compound & symmetry & functional & volume per atom [Å³ per atom] \\
\hline
H-phase AlCTi$_2$ & - & hybrid DFT (HSE06) & 13.7 \\
Bi$_2$Li$_2$MgZn & P-4m2 & DFT (PBEsol) & 24.3 \\
BaPdLiIn & R3m & PET-MAD-S 1.6 (machine-learned potential) & 27.3 \\
AsCa$_2$Sb$_2$ & Immm & MACE-MPA-0 (machine-learned potential) & 27.3 \\